According to DFT-r2SCAN, Bi on C's site in MoC (P-6m2) (rich limits set by the pure elements or spontaneous vacancies, ignoring other compounds) (remark: not checked against measurements) has a defect formation energy of dissolved Bi, Mo-rich chemical potentials, bulk Bi reference of 9.66 eV and a defect formation energy of dissolved Bi, C-rich chemical potentials, bulk Bi reference of 10.09 eV. At the HSE06 on r2SCAN geometries level, an added nickel atom in borosilicate glass with B:Si = 4:15 (net charge -1, Fermi energy at midgap, cell average over ground-state sites) (remark: not checked against measurements; the glass is a bond-switching model) shows a formation energy with μ_Ni set to the energy of an isolated Ni atom of 0.81 eV. According to DFT-r2SCAN, Cl trapped at a vacancy of N in Ti2AlN (P63/mmc) (Cl next to 6 Ti, including the vacancy's formation, Cl taken from HCl with release of H2, removed N referred to the pure element) (remark: not checked against measurements) has a dissolution energy neglecting zero-point vibrations of 5.45 eV and a zero-point-corrected energy of solution ΔE_sol of 5.47 eV. According to PBEsol on r2SCAN geometries, the point defect Na_i in molybdenum hemicarbide (No. 60) (remark: not checked against measurements) has a heat of solution of Na from bulk sodium of 6.70 eV. At the HSE06 on r2SCAN geometries level, an extra Ni atom in organosilicate low-k glass (SiCOH) with one methyl group bonded to each Si (q = 0, average of the lowest-energy sites of the cells) (remark: not checked against measurements; the glass is a bond-switching model) shows a formation energy with μ_Ni set to the energy of an isolated Ni atom of -0.88 eV. At the optB86b-vdW on r2SCAN geometries level, a Bi-for-Al substitution in Al1 Ni1 (#221) (remark: not checked against measurements) shows a Bi impurity formation energy, referenced to bulk Bi and bulk Al of 3.41 eV. At the RPBE on r2SCAN geometries level, the point defect Si_Mo in molybdenum monophosphide (No. 187) (element-rich limits at μ_i = μ_i(pure element) or where a vacancy formation energy reaches zero, other compounds neglected) (remark: not checked against measurements) shows a defect formation energy of dissolved Si, Mo-rich chemical potentials, bulk Si reference of 3.70 eV and a defect formation energy of dissolved Si, P-rich chemical potentials, bulk Si reference of 2.45 eV. At the RPBE on rescaled r2SCAN geometries level, the point defect F_i in gold (No. 225) (ground-state site, F–Au coordination number 4, fluorine uptake from HF with H2 evolution) (remark: not checked against measurements) shows a dissolution energy neglecting zero-point vibrations of 2.88 eV and a dissolution energy with r2SCAN zero-point correction of 2.83 eV. According to RPBE on r2SCAN geometries, the point defect Bi_Ti in titanium diboride (No. 191) (element-rich limits at μ_i = μ_i(pure element) or where a vacancy formation energy reaches zero, other compounds neglected) (remark: not checked against measurements; may not be converged with the cell's size) has a defect formation energy of dissolved Bi, Ti-rich chemical potentials, bulk Bi reference of 10.27 eV and a defect formation energy of dissolved Bi, B-rich chemical potentials, bulk Bi reference of 7.16 eV. At the r2SCAN+rVV10 level, one Xe atom in hydrogenated amorphous Si network (H12Si108) in which 10% of the atoms are H (most favorable site in one cell, center to nearest glass atom 2.47 Å before insertion, shortest contact after insertion 2.77 Å for Xe–H) (remark: not checked against measurements; a learned potential made the glass) shows a gas insertion energy E_ins (w.r.t. the free gas, negative for binding) of -0.02 eV and a ΔZPE of dissolution of 0.01 eV. According to DFT-r2SCAN, the point defect Au_Ru in ruthenium monosilicide (No. 221) (element-rich limits at μ_i = μ_i(pure element) or where a vacancy formation energy reaches zero, other compounds neglected) (remark: not checked against measurements; may not be converged with the cell's size) has a defect formation energy of dissolved Au, Ru-rich chemical potentials, bulk Au reference of 3.00 eV and a defect formation energy of dissolved Au, Si-rich chemical potentials, bulk Au reference of 2.73 eV. According to optB86b-vdW on r2SCAN geometries, the point defect Nb_Si in titanium disilicide (No. 63) (most favorable crystallographically distinct site) (remark: not checked against measurements) has a Nb impurity formation energy, referenced to bulk Nb and bulk Si of 1.03 eV. According to PBEsol on r2SCAN geometries, an extra Y atom in H-free amorphous silicon oxycarbide with 9% C (net charge +3, Fermi energy at midgap, cell average over ground-state sites) (remark: not checked against measurements; the glass is a bond-switching model) has an insertion energy relative to bulk Y of -0.15 eV and a formation energy with μ_Y set to the energy of an isolated Y atom of -4.76 eV. According to PBEsol on r2SCAN geometries, the point defect Ir_i in niobium disilicide (No. 180) (remark: not checked against measurements) has a heat of solution of Ir from bulk iridium of 2.42 eV. According to optB86b-vdW on r2SCAN geometries, interstitial Sb in NbB2 (P6/mmm) (remark: not checked against measurements; it pushes an atom of B off its site) has a heat of solution of Sb from bulk antimony of 13.50 eV. At the PBEsol on r2SCAN geometries level, the point defect Sb_i in nickel monosilicide (No. 62) (remark: not checked against measurements; it pushes an atom of Si off its site) shows a heat of solution of Sb from bulk antimony of 4.58 eV. At the PBEsol on r2SCAN geometries level, the point defect Rh_Hf in hafnium monocarbide (No. 225) (element-rich limits at μ_i = μ_i(pure element) or where a vacancy formation energy reaches zero, other compounds neglected) (remark: not checked against measurements) shows a defect formation energy of dissolved Rh, Hf-rich chemical potentials, bulk Rh reference of 3.69 eV and a defect formation energy of dissolved Rh, C-rich chemical potentials, bulk Rh reference of 2.47 eV. At the optB86b-vdW on r2SCAN geometries level, the point defect Sb_Ti in titanium (No. 194) (remark: not checked against measurements) shows a heat of solution of Sb from bulk antimony of -1.19 eV. According to PBEsol on r2SCAN geometries, the point defect Re_Si in dipalladium silicide (No. 189) (most favorable crystallographically distinct site) (remark: not checked against measurements) has a Re impurity formation energy, referenced to bulk Re and bulk Si of 4.71 eV. According to PBEsol on r2SCAN geometries, the point defect Fe_V in divanadium nitride (No. 162) (remark: not checked against measurements) has a Fe impurity formation energy, referenced to bulk Fe and bulk V of 1.70 eV. According to PBEsol on r2SCAN geometries, Cd on Ta's site in Ta4N5 (I4/m) (rich limits set by the pure elements or spontaneous vacancies, ignoring other compounds) (remark: not checked against measurements) has a defect formation energy of dissolved Cd, Ta-rich chemical potentials, bulk Cd reference of 5.19 eV and a defect formation energy of dissolved Cd, N-rich chemical potentials, bulk Cd reference of 2.36 eV. According to PBEsol on rescaled r2SCAN geometries, the point defect O_i in niobium mononitride (No. 187) (lowest-energy site, O coordinated by 3 Nb and 6 N, O from H2O with H2 as by-product) (remark: not checked against measurements) has a dissolution energy neglecting zero-point vibrations of 3.02 eV and a dissolution energy with r2SCAN zero-point correction of 2.85 eV. At the DFT-r2SCAN level, the point defect Bi_Nb in niobium metal (No. 229) (remark: not checked against measurements) shows a heat of solution of Bi from bulk bismuth of -0.19 eV. At the DFT-r2SCAN level, an extra Mn atom in hydrogenated amorphous silicon nitride (SiN:H) with 20% H (charge +2, Fermi level at mid-gap, mean over cells' lowest sites) (remark: not checked against measurements; the glass is a bond-switching model; the guest binds to a flaw of the glass in some cells) shows an insertion energy relative to bulk Mn of 1.74 eV and a formation energy with μ_Mn set to the energy of an isolated Mn atom of -1.48 eV.